clean monoclinic HfO2(-111) surface, one impact of a neutral 25 eV O atom, incident along the normal, aimed at a point 0.1 Å from the highest Hf atom, on a line that passes 1.69 Å from O at the top and 0.10 Å from Hf 0.9 Å below the top, slab at 0 K, at the moment of the greatest force on the projectile by PBEsol on r2SCAN geometries (remark: not checked against measurements; one trajectory, not a mean) => E_pot − E_pot(slab at rest, projectile at ∞) 21.32 eV
(2×1)-reconstructed silicon (100) surface with one fluorine atom bonded to each dimer atom, one impact of a neutral 50 eV Ar atom, incident at 75° from the normal, on a line that passes 0.63 Å from F 1.5 Å above the top and 1.83 Å from F 1.5 Å above the top, slab at 0 K, at the moment of the greatest force on the projectile by HSE06 on r2SCAN geometries (remark: not checked against measurements; one trajectory, not a mean) => E_pot − E_pot(slab at rest, projectile at ∞) 13.71 eV